DFT results

- cubic Sr2TiSnO6 (Fm-3m): PBE (remark: doubtful: the cell and its end members may not have kept one structure) energy of mixing from SrTiO3 and SrSnO3 in the Pm-3m structure -2.684 meV/atom